crystal & system & method & calculated band gap after complete Mg removal [eV] \\
\hline
tetragonal Mn2MgO4 & element: Mg & r²SCAN+U & 2.26 \\